Computed values

At the PBE level, the (11-20) surface of rhombohedral PTaC₂ (space group R3m, no. 160) (film 6.1 angstroms in thickness) shows an electron affinity of 3.76 eV. At the PBE level, the (1 0 0) surface of orthorhombic Ga₂PAs (space group Pmn2₁, no. 31) (film 7.9 angstroms in thickness) shows an electron affinity of 3.97 eV.